Crystal; Space group; Functional; Result
Ca2ZnBiSb (calcium zinc bismuth antimonide); Pmmn, orthorhombic; r2SCAN+rVV10; "5s-projected electron count per Sb site in the occupied bands 1.8; DOS-weighted average of E − E_VBM over occupied Sb 5s states -9.40 eV; 5p-projected electron count per Sb site in the occupied bands 4.8; DOS-weighted average of E − E_VBM over occupied Sb 5p states -2.23 eV"
Ca2PtCuAl4; Amm2; r2SCAN; "ε_2 at 0.5 eV excluding the intraband (Drude) term 70; ε_2 at 0.75 eV excluding the intraband (Drude) term 35; ε_2 at 1 eV excluding the intraband (Drude) term 25; ε_2 at 1.25 eV excluding the intraband (Drude) term 17; ε_2 at 1.5 eV excluding the intraband (Drude) term 18; ε_2 at 2 eV excluding the intraband (Drude) term 14"
ZrNb5C4 (zirconium niobium carbide); C2/m, monoclinic; r2SCAN; "plasma energy ħω_p 2.97 eV; Fermi velocity v_F (rms) 3.39 ×10⁵ m/s; product of resistivity and mean free path 21.2 ×10⁻¹⁶ Ω m²; lowest plasma frequency ω_p 2.31 eV; largest principal plasma frequency 3.36 eV; resistivity × MFP along the best axis 17.1 ×10⁻¹⁶ Ω m²"
Sc3Ir3Ge2B; P-62m, hexagonal; r2SCAN; "ε_2 at 3 eV excluding the intraband (Drude) term 13; ε_2 at 5 eV excluding the intraband (Drude) term 11"